Computed values

According to rev-vdW-DF2, CH3C(CH2)O adsorbed on Mo(110) has a net Bader charge on the adsorbate of -1.03 e, a work function change on adsorption (one adsorbate per 1.12 nm²) of -0.45 eV and a highest harmonic wavenumber of the adsorbate of 3025 cm-1. At the r²SCAN+rVV10 level, F₂ on fluorinated m-HfO₂(1̄11), surface F density 18.3 × 10¹⁴ cm⁻² (adsorbed as the whole molecule, 0.76 per square nanometre) (remark: the surface is metastable, as it has a lower form; at best metastable, as a reacted form is lower in r2SCAN+rVV10) shows a net Bader charge on the adsorbate of -0.01 e and a vacuum level shift on adsorption of -0.07 eV. According to r²SCAN+rVV10, HF/a-SiO₂ (2.1 OSiMe3 nm⁻², 2.1 OH nm⁻²) (adsorbed as the whole molecule, 0.69 per square nanometre) (remark: distant slab atoms move, so it may depend on the cell's size; one small patch, and a learned potential made the glass; the surface is metastable, as it has a lower form) has a net Bader charge on the adsorbate of -0.03 e and a vacuum level shift on adsorption of 0.01 eV. At the rev-vdW-DF2 level, Ti(NH)I2 adsorbed on N/Ti-terminated TiN(100) shows a net Bader charge on the adsorbate of -0.45 e, a work function change on adsorption (one adsorbate per 1.07 nm²) of 0.75 eV and a highest harmonic wavenumber of the adsorbate of 3415 cm-1.